Simulation summary

Task: estimate the r²SCAN+U result for TiV<sub>3</sub>O<sub>9</sub> (space group No. 12).
Answer: average volume per atom 11.9 A^3/atom

Task: estimate the HSE06+D3 result for Cd<sub>2</sub>TeS (space group No. 115).
Answer: average volume per atom 28.7 A^3/atom

Q: What does r2SCAN give for potassium chlorite (space group No. 63)?
A: The mass density is 2.48 g/cm3, the energy relative to the most stable decomposition products is 362 meV/atom and the cohesive energy is 2.73 eV atom⁻¹.

Q: What does r²SCAN+DMFT at 600 K, paramagnetic give for Cu<sub>2</sub>NiO<sub>3</sub> (space group No. 59)?
A: The largest instantaneous local magnetic moment along one axis from DMFT is 1.90 Bohr magnetons, the maximum persistent local moment μ<sub>loc</sub> (one Cartesian component, paramagnetic DMFT) is 1.86 Bohr magnetons and the paramagnetic DFT+DMFT gap is 3.0 eV.

Task: estimate the r²SCAN+rVV10 result for AgZnInTe3 (space group C2221).
Answer: average volume per atom 31.6 A^3/atom

Task: estimate the r2SCAN result for Ca<sub>2</sub>NiSi (space group No. 38).
Answer: formation energy -0.41 eV atom⁻¹

Task: estimate the HSE06 result for Al<sub>2</sub>SiSe (space group No. 122).
Answer: calculated minimum direct band gap 1.97 eV

Q: What does HSE06 give for magnesium hexafluorostannate (space group No. 148)?
A: The calculated electronic band gap is 7.80 eV.

Task: estimate the r²SCAN+U result for NiAsO<sub>3</sub> (space group No. 1).
Answer: shear modulus 49 GPa and Young's modulus 126 GPa

Task: estimate the the RPA on the bulk modulus (on r²SCAN's orbitals) result for Hf<sub>4</sub>BN<sub>3</sub> (space group No. 221).
Answer: bulk modulus in the random-phase approximation 256 GPa

Task: estimate the r2SCAN result for FeSbTe (space group No. 14) (non-spin-polarized).
Answer: formation energy 0.02 eV atom⁻¹

Task: estimate the r2SCAN result for Ba<sub>2</sub>OBr<sub>2</sub> (space group No. 72).
Answer: bulk modulus 29 GPa

Q: What does r2SCAN give for EuAuGa (space group No. 62)?
A: The average volume per atom is 22.4 A^3/atom.

Q: What does r2SCAN give for Na2BaCuV2O8 (space group C2/c)?
A: The magnetization M is 0.00 μ_B/atom.

Q: What does r²SCAN+rVV10 give for Bi<sub>2</sub>SnSe<sub>4</sub> (space group No. 166)?
A: The mass density is 7.09 g/cm3, the energy relative to the most stable decomposition products is 9 meV/atom and the cohesive energy is 3.19 eV atom⁻¹.

Q: What does r2SCAN give for Cs<sub>2</sub>PdH<sub>6</sub> (space group No. 225)?
A: The mass density is 3.45 g/cm3, the energy relative to the most stable decomposition products is -15 meV/atom and the cohesive energy is 2.45 eV atom⁻¹.